Simulation summary

| formula | case | functional | remark | normalized projection of the VBM onto O atoms | Ti contribution to the conduction band minimum |
|---|---|---|---|---|---|
| rutile TiO2 | (110) film at +2% biaxial strain, space group Ima2 | r2SCAN+rVV10 | not checked against measurements | 0.98 | 0.96 |